Crystal, Symmetry, Case, Functional, Remark, Result
otherwise H-saturated Si(110), -, "reaction SiHCl3(g) → SiCl3* + H* (dissociative adsorption) at two top atoms that surface each other across a trough (bare Si and bare Si), 1.25 nm² supercell", RPBE//r²SCAN+rVV10, r2SCAN+rVV10 missed its lab check on barriers, "activation barrier relative to the adsorbed state 0.37 eV; ETS relative to separated reactants 0.65 eV; reverse activation energy 2.16 eV; overall activation energy, largest rise from any state to a later one 0.65 eV"
neutral Ar atom interacting with a neutral Sr atom in vacuum, -, "lowest potential curve found, separated-atom asymptote set to zero", scalar-relativistic PBE0, not checked against measurements, interaction energy at a separation of 2 Å 4.709 eV; interaction energy at a separation of 2.2 Å 2.412 eV; interaction energy at a separation of 2.4 Å 1.286 eV; interaction energy at a separation of 2.6 Å 0.737 eV; interaction energy at a separation of 2.8 Å 0.458 eV; interaction energy at a separation of 3 Å 0.303 eV
"a-InGaZnO4 (low density, 5.53 g/cc)", -, "Zn atom (neighbours O at 1.88, 1.91 and 2.00 Å; nearest metal Zn at 3.10 Å; 2.26 Å from the defect) at an O vacancy (charge +2; the missing O was bonded to 1 Ga and 2 Zn; nearest metals Zn at 2.3 Å, Ga at 2.3 Å, Ga at 3.0 Å, Zn at 3.2 Å and Ga at 3.8 Å)", LAK ΔSCF on r²SCAN geometries, "not checked against measurements; a learned potential made the glass; includes a lasting rearrangement of the glass; without the cell's charged background, about 0.2 eV higher per unit of positive charge", core-electron binding energy shift ΔCEBE of Zn 2p from the Zn mean in the defect-free film 1.04 eV
isolated slab with 8 metal-atom layers built from bulk ferroelectric Pca21 HfO2 in the (100) orientation, -, "polar axis [001], F-substituted surfaces, 2 O per 25 Å² on each face exchanged for 2 F apiece", r²SCAN+rVV10, not checked against measurements, average cation–F bond length for surface F coordinated to 1 cation 1.90 Å; mean Bader charge on surface fluorine atoms coordinated to 1 cation -0.66 e; mean bond distance from surface F to its 2 nearest-neighbor cations 2.09 Å; mean Bader charge of 2-coordinate fluorine at the surface -0.73 e; mean bond distance from surface O to its 3 nearest-neighbor cations 2.11 Å; mean Bader charge of 3-coordinate oxygen at the surface -1.32 e
3C-silicon carbide, F-43m, "point defect Mg_{Si}, lowest-energy configuration for each charge state", DD-r²SCAN, not checked against measurements, "triply degenerate eigenvalue of the elastic dipole tensor (q = -2, EF = Ev, > 0 for dilatation of the crystal) 12.0 eV"
F-terminated amorphous SiO2 (4.1 F nm⁻²), -, "inhibitor layer of (dimethylamino)trimethylsilane (bound by SiMe3(NMe2) → SiC3H9* + C2H6N*, opening a bond of the surface), surface cell area 1.45 nm²", ωB97M-V//r²SCAN+rVV10, r2SCAN+rVV10 missed its lab check on layers' densities and losses; one more molecule would fit; one patch of a glass that a learned potential made; sensitive to the site; the slab has a lower form; this layer may not form, saturation coverage θ_sat (filled until no sites remain or further molecules gain over 1.5 eV less than the first) 0.7 molecules per nm²
Cl_ad on free-standing ML 2H-WSe2, -, -, rev-vdW-DF2, -, stable charge state at midgap Fermi level -1 e
gaseous c-C5HF7, -, "name: 1,3,3,4,4,5,5-heptafluorocyclopentene", ωB97X-D3(BJ), -, "sum of Hirshfeld atomic charges in the CH group 0.03 e; q_min (Hirshfeld, one C atom without attached H) 0.08 e; most positive charge from Hirshfeld population analysis among carbon atoms carrying no hydrogen 0.15 e; lowest Hirshfeld partial charge on any F atom -0.08 e; highest q_Hirshfeld among the F atoms -0.04 e"
C6H6 adsorbed on Rh(111), -, -, optB88-vdW//rev-vdW-DF2, "the same calculation in rev-vdW-DF2 missed its lab check on binding energies; some starts fell apart, so it may be short-lived", "ΔG of adsorption at 200 °C and a pressure of 10 Pa, harmonic adsorbate model -0.93 eV; ΔG of adsorption at 300 °C and a pressure of 10 Pa, harmonic adsorbate model -0.65 eV; ΔG of adsorption at 400 °C and a pressure of 10 Pa, harmonic adsorbate model -0.39 eV"
gaseous ZrS⁻, -, "doublet, anion of: zirconium monosulfide", ωB97X-D3(BJ), -, Zr–S distance 2.231 Å
HfZrO4, Pc, "Al on Hf's site, an ordered alloy, in its lowest form at each charge", DD-r²SCAN, not checked against measurements, "lowest of the three principal elastic dipole components, charge -1, Fermi level pinned to the VBM (positive = lattice dilation) -7.3 eV; second-largest principal value of the elastic dipole tensor Pij at q = -1 with the Fermi level at the valence band edge (positive sign for expansion) -5.9 eV; largest elastic dipole eigenvalue at charge -1, Fermi energy at the valence-band maximum (positive if the lattice expands) 3.2 eV"
substitutional F on the O site in amorphous In-Ga-O (In:Ga = 2:1), -, "at an O site with original In–O bond lengths of 2.16, 2.17, 2.25 and 2.30 Å", HSE06 (relaxed in HSE06), a learned potential made the glass; not checked against measurements; one site in one model; may include the glass's own relaxation; includes a lasting rearrangement of the glass, trap depth Ec − Et (1+/1-) -1.32 eV
gas-phase electron-impact dissociative ionization TiCl4(OH2) + e⁻ → Cl⁺ + TiCl3(OH2) + 2e⁻, -, -, r²SCAN-D4//ωB97X-D3(BJ), not checked against measurements, thermodynamic threshold (T = 0 K) 16.69 eV
gaseous InCl(PH3), -, name: chloro(phosphine)indium, PBE0-D3(BJ)//ωB97X-D3(BJ), not checked against measurements, vertical ionization energy 8.72 eV; adiabatic ionisation energy 8.16 eV; electron affinity (vertical) 0.31 eV; electron affinity (adiabatic) 0.43 eV; VDE (anion) 0.51 eV
a 6-atom Pt cluster on bare AlN(10-10), -, "lowest form found, unreacted with the surface", r²SCAN+rVV10, "this method missed its lab check; a larger cell may hold a lower, longer shape", binding energy per atom relative to isolated adatoms (positive = bound) 0.89 eV; dissociation energy for loss of one atom as an isolated adatom 1.21 eV; energy per metal atom referenced to the bulk phase of the metal 0.99 eV; mean adsorption energy per atom relative to free atoms (positive = exothermic) 5.12 eV; binding energy relative to separate adsorbed clusters of 4 and 2 atoms (positive if bound) 1.98 eV; binding energy relative to separate adsorbed clusters of 3 and 3 atoms (positive if bound) 2.04 eV
dissociation of adsorbed HCOOH into adsorbed COOH and H on Mo(110) with 2.3 preadsorbed Cp ligands per nm², -, supercell area of 1.75 nm², RPBE//rev-vdW-DF2, -, "intrinsic activation energy of the surface step, from the adsorbed reactant 0.19 eV; reverse activation barrier from the separately adsorbed products 0.87 eV"
aqueous-phase [In(C3H6NO2)(H2O)4]2+, -, "octahedral, singlet, ligand bound by 1 amine N and 1 carboxyl O; ligand, in any protonation state: L-alaninate", B3LYP-D4/C-PCM with 12 explicit outer waters, -, mean In–O_carboxyl distance 2.177 Å; average bond distance between In and the amine N of the ligand 2.244 Å; average In–OH₂ bond length 2.215 Å; number of hydrogen bonds donated to outer-sphere water molecules 10; nHB accepted from outer-shell waters 1
"otherwise clean (001) surface of Si0.5Ge0.5, 2×1 reconstructed", -, "reaction H* + H* → H2(g) (recombinative desorption) at neighbouring atoms of two dimers in one row (Si-H and Si-H), 2.46 nm² supercell", rev-vdW-DF2//r²SCAN+rVV10, r2SCAN+rVV10 missed its lab check on barriers; one random arrangement of the alloy, barrier height 1.78 eV; backward barrier from the adsorbed products 0.28 eV
tetragonal (P42/nmc) ZrO2 with Ti on 6.25% of the cation sites, -, "clamped to the polar phase's (111) plane at -2% biaxial strain, in its own lowest orientation, one quasi-random Zr30Ti2O64 cell", r²SCAN+rVV10, -, average Z*_Born(Ti) 5.13 e; average Z*_Born(Zr) 5.43 e; average Z*_Born(O) -2.70 e
gas-phase protolysis WH2Cp2 + CH3OH → WH2(CH3O)Cp + CpH, -, -, transition-state theory with Eckart tunneling on ωB97M-V//ωB97X-D3(BJ), "this method missed its lab check on rates; part of the path wasn't followed, so the barrier may be higher", decadic logarithm of the fraction of reactive collisions in the infinite-pressure limit at 100 °C -26.5; decadic logarithm of the fraction of reactive collisions in the infinite-pressure limit at 200 °C -22.1; decadic logarithm of the fraction of reactive collisions in the infinite-pressure limit at 300 °C -19.2; decadic logarithm of the fraction of reactive collisions in the infinite-pressure limit at 400 °C -17.1
amorphous indium gallium zinc oxide with an atomic ratio of In:Ga:Zn = 1:1:4, -, "O atom (bonded to 2 In and 1 Zn; 3.78 Å from the defect) at interstitial H (charge +1; as a hydroxyl; nearest metals Zn at 2.3 Å, Zn at 2.4 Å, Zn at 2.5 Å, Zn at 2.6 Å and In at 2.7 Å)", r2SCAN, such values missed their lab check; a learned potential made the glass, C_Q(¹⁷O) 5.34 MHz; EFG asymmetry parameter η 0.34
bare Ru(0001), -, "reaction [C8H10N]* + Ru(EtCp)2 → EtCp* + [C8H10N]Ru(EtCp)* (Ru(EtCp)2 = bis(ethylcyclopentadienyl)ruthenium) at a full inhibitor layer of N,N-dimethylaniline (bound by PhNMe2 → C8H10N* + ½ H2; 1.9 per nm²), 1.57 nm² cell, gas at 10 Pa", transition-state theory on r²SCAN+rVV10, "not checked against measurements; a structure isn't fully relaxed; from a constrained structure, not a true saddle; with estimated vibrations", log10 of the frequency factor for reaction of the adsorbed molecule in s⁻¹ at 250 °C 12.8; log10 of the rate constant from the adsorbed state in s⁻¹ at 250 °C -49.5
W⁻ + PH3 channel in DEA to W(PH3) in the gas phase, -, -, CCSD(T)//ωB97X-D3(BJ), "not checked against measurements; includes a large, rough spin-orbit shift; a ground state's spin is unsure; the neutral has a lower form", thermodynamic threshold (T = 0 K) -0.23 eV
"bare WC(0001), ending in W", -, "inhibitor layer of aniline (bound by aniline → C6H6N* + ½ H2), 0.88 nm² cell", rev-vdW-DF2//r²SCAN+rVV10, r2SCAN+rVV10 missed its lab check on layers' densities and losses; another form of the layer is likelier, saturation coverage θ_sat (filled until no sites remain or further molecules gain over 2.0 eV less than the first) 3.4 molecules per nm²
gold, Fm-3m, "unsupported (111) film with a thickness of 0.71 nm, made, conduction along [1-21] at 300 K, 3 atomic planes thick", PBEsol + non-self-consistent spin-orbit coupling on rescaled r²SCAN geometries, not checked against measurements, ballistic conductance per unit width at E − EF = -0.2 eV 7.84 G₀/nm; ballistic conductance per unit width at E − EF = -0.1 eV 8.22 G₀/nm; ballistic conductance per unit width at E − EF = +0.1 eV 8.50 G₀/nm; ballistic conductance per unit width at E − EF = +0.2 eV 8.43 G₀/nm
Ga2O3 (amorphous), -, "O atom (neighbours Ga at 1.81 Å (which has 5 O), Ga at 1.90 Å (6 O), Ga at 2.23 Å (5 O)), defect-free, melt-quenched sample 3", r2SCAN, not checked against measurements; a learned potential made the glass, initial-state ΔBE(O 1s) vs. the O mean in the defect-free film -0.97 eV
gaseous ZrH3Cl⁺, -, "doublet, rearranged, cation of: chlorotrihydridozirconium", ωB97X-D3(BJ), -, highest H Hirshfeld spin population 0.04; Hirshfeld spin population on the Cl atom 0.01
Ca adatom on substrate-free graphene with a 5/7-ring tilt grain boundary of misorientation 21.8°, -, where the atom settles on the sheet, r²SCAN+rVV10, this method missed its lab check, atom-to-midplane distance of the sheet 1.86 Å
sphalerite-type Ga0.75Sc0.25N with Gd occupying 2.08% of the cation sublattice, -, "zero pressure, one Ga35Sc12GdN48 SQS", HSE06 on r²SCAN+rVV10 geometries, this method missed its lab check; 4f levels left out, computed Eg (counting any defect levels) 3.52 eV
OH elimination from gaseous CH2OH⁺ yielding CH2⁺, -, parent molecule: hydroxymethyl radical, ωB97M-V//ωB97X-D3(BJ), not checked against measurements, 0 K dissociation energy 7.36 eV
aqueous oxidation of the Si-Si bond of Si(GeH3)2(OH)-SiH3 (a cluster model of SiGe) by HO2⁻, -, "1 M etchant, +3 explicit H2O, multi-step oxidation", PBE0-D3(BJ)/SMD//B3LYP-D4, this method missed its lab check; the change with temperature is unreliable, "log₁₀(k_TST/s⁻¹) per bond (80 °C, [etchant] = 1 M) 5.8"
"Mg-substituted GaAs (F-43m, 1.56% Mg occupancy on the Ga site, 3.4×10²⁰ cm⁻³)", -, "periodic neutral impurities, r2SCAN lattice of the undoped host, spin-orbit coupling neglected", TASK on r²SCAN geometries, not checked against measurements, free-hole density normalized to the dopant density (p/N_dop) 1